Simulation summary

compound; space group; system; functional; remark; result
CdSb; Pbca; (001) surface, 17.1 Å film; PBEsol; -; "⟨dNN⟩ 2.787 Å; separation of the film's two opposite outermost atomic planes 14.97 Å; shortest interatomic distance 2.749 Å"
SnGeS2; Pmc21; sheet, 4 layers; rev-vdW-DF2; -; "⟨dNN⟩ 2.510 Å; vertical distance between the top and bottom atoms 19.14 Å; average layer spacing d_avg 5.454 Å"
Hg2K(110) surface; Imma; 8.6 Å thick film; r2SCAN; doubtful; "⟨dNN⟩ 3.203 Å; shortest interatomic distance 3.024 Å"
hafnium titanate (HfTiO4); Pmc2_1; (110) face, 10.7 Å thick film; PBEsol; -; "⟨dNN⟩ 1.873 Å; separation of the film's two opposite outermost atomic planes 9.366 Å; shortest interatomic distance 1.783 Å"
In2NCl; Pmn21; sheet, 1 layer; PBE+D3(BJ); -; "⟨dNN⟩ 2.198 Å; vertical distance between the top and bottom atoms 5.684 Å; a-axis lattice constant 3.607 Å; cell length b 11.00 Å"
AlGa2Sb3(110) surface; C222_1; 17.4 Å thick film; PBEsol; -; "⟨dNN⟩ 2.663 Å; separation of the film's two opposite outermost atomic planes 16.30 Å; shortest interatomic distance 2.637 Å"
Si2CGe; Pmn21; (100) surface, 6.8 Å film; PBEsol; -; "⟨dNN⟩ 1.981 Å; separation of the film's two opposite outermost atomic planes 6.199 Å; shortest interatomic distance 1.809 Å"
Hf2VSe6; C2/m; sheet, 1 layer; PBE+D3(BJ); -; "⟨dNN⟩ 2.590 Å; vertical distance between the top and bottom atoms 3.248 Å; a-axis lattice constant 3.599 Å; cell length b 18.70 Å"
SrCdSi3; I4mm; (100) surface, 9.3 Å film; PBE; -; "⟨dNN⟩ 2.645 Å; separation of the film's two opposite outermost atomic planes 7.051 Å; shortest interatomic distance 2.394 Å"
Si3C2Ge(100) surface; Imm2; 6.4 Å thick film; PBEsol; -; "⟨dNN⟩ 1.921 Å; separation of the film's two opposite outermost atomic planes 6.016 Å; shortest interatomic distance 1.801 Å"
beta-TaNO(010) surface; -; 10.1 Å thick film; PBEsol; -; "⟨dNN⟩ 1.983 Å; separation of the film's two opposite outermost atomic planes 9.009 Å; shortest interatomic distance 1.889 Å"
Zr3CN; -; thin film exposing the (0001) face, roughly 10 Å in thickness, outermost C sites occupied by B; PBEsol; -; "⟨dNN⟩ 2.226 Å; vertical distance between the top and bottom atoms 9.674 Å; nearest-neighbour distance from a substitution site to the rest of the slab 2.246 Å"
tetragonal SiS2; I-42d; (110) surface, 13.3 Å film; LDA; -; "⟨dNN⟩ 2.089 Å; separation of the film's two opposite outermost atomic planes 12.60 Å; shortest interatomic distance 1.940 Å"
trisilicon tetranitride (Si3N4); -; thin film exposing the (0001) face, roughly 7 Å in thickness, outermost N sites occupied by As; PBEsol; -; "⟨dNN⟩ 1.791 Å; vertical distance between the top and bottom atoms 8.252 Å; nearest-neighbour distance from a substitution site to the rest of the slab 2.824 Å"
hexagonal yttrium sesquioxide(11-20) surface; P-3m1; 7.3 Å thick film; PBE; -; "⟨dNN⟩ 2.167 Å; separation of the film's two opposite outermost atomic planes 5.751 Å; shortest interatomic distance 2.101 Å"
ZnHg2Te3(100) surface; Imm2; 9.1 Å thick film; PBE; -; "⟨dNN⟩ 2.704 Å; separation of the film's two opposite outermost atomic planes 7.399 Å; shortest interatomic distance 2.616 Å"
HfTa2C3; I4/mmm; (001) surface, 20.2 Å film; PBEsol; -; "⟨dNN⟩ 2.195 Å; separation of the film's two opposite outermost atomic planes 18.05 Å; shortest interatomic distance 2.082 Å"
GaBSb2(11-20) surface; R3m; 4.0 Å thick film; PBE; -; "⟨dNN⟩ 2.328 Å; separation of the film's two opposite outermost atomic planes 2.988 Å; shortest interatomic distance 2.207 Å"
elemental sodium (Na); P6_3/mmc; (0001) face, 15.5 Å thick film; PBEsol; doubtful; "⟨dNN⟩ 3.657 Å; shortest interatomic distance 3.657 Å"
Zn3CdS4; -; thin film exposing the (11-20) face, ~8 Å thick, indexed on the ordered crystal's axes, outermost S replaced by Se; PBE; -; "⟨dNN⟩ 2.332 Å; vertical distance between the top and bottom atoms 7.098 Å; nearest-neighbour distance from a substitution site to the rest of the slab 2.398 Å"
Sb4Se3Te3(110) surface; P-1; 7.0 Å thick film; PBEsol; -; "⟨dNN⟩ 2.691 Å; separation of the film's two opposite outermost atomic planes 6.866 Å; shortest interatomic distance 2.556 Å"
Ti2TaAl3; Pmmm; (110) surface, 6.9 Å film; PBEsol; -; "⟨dNN⟩ 2.732 Å; separation of the film's two opposite outermost atomic planes 4.881 Å; shortest interatomic distance 2.678 Å"
In2PSb(11-20) surface; P3m1; 6.6 Å thick film; PBEsol; -; "⟨dNN⟩ 2.597 Å; separation of the film's two opposite outermost atomic planes 5.165 Å; shortest interatomic distance 2.502 Å"
WMo2; Fmmm; (010) surface, 6.7 Å film; r2SCAN; -; "⟨dNN⟩ 2.674 Å; separation of the film's two opposite outermost atomic planes 4.317 Å; shortest interatomic distance 2.673 Å"
AlInP2(100) surface; Pmn2_1; 8.0 Å thick film; r2SCAN; -; "⟨dNN⟩ 2.375 Å; separation of the film's two opposite outermost atomic planes 6.646 Å; shortest interatomic distance 2.299 Å"
Al4P2AsSb(010) surface; Cm; 10.1 Å thick film; PBE; -; "⟨dNN⟩ 2.413 Å; separation of the film's two opposite outermost atomic planes 9.185 Å; shortest interatomic distance 2.329 Å"
indium monobismuthide (InBi); -; thin film exposing the (100) face, roughly 7 Å in thickness, outermost Bi sites occupied by Sb; PBE; -; "⟨dNN⟩ 3.132 Å; vertical distance between the top and bottom atoms 5.039 Å; nearest-neighbour distance from a substitution site to the rest of the slab 3.046 Å"
MoWTa; -; thin film exposing the (010) face, ~14 Å thick, indexed on the ordered crystal's axes, outermost Mo replaced by Re; PBE; -; "⟨dNN⟩ 2.705 Å; vertical distance between the top and bottom atoms 11.19 Å; nearest-neighbour distance from a substitution site to the rest of the slab 2.670 Å"
GaBP2(100) surface; P-4m2; 12.3 Å thick film; PBE; -; "⟨dNN⟩ 2.114 Å; separation of the film's two opposite outermost atomic planes 11.58 Å; shortest interatomic distance 1.897 Å"
SnHgTi2(110) surface; Pmmm; 4.8 Å thick film; PBEsol; -; "⟨dNN⟩ 2.697 Å; separation of the film's two opposite outermost atomic planes 3.513 Å; shortest interatomic distance 2.529 Å"
hafnium oxysulfide (HfOS); P2_13; (001) face, 8.5 Å thick film; PBEsol; -; "⟨dNN⟩ 2.146 Å; separation of the film's two opposite outermost atomic planes 7.008 Å"
C49 zirconium disilicide(001) surface; -; 3.7 Å thick film; PBEsol; -; "⟨dNN⟩ 2.479 Å; separation of the film's two opposite outermost atomic planes 2.067 Å; shortest interatomic distance 2.341 Å"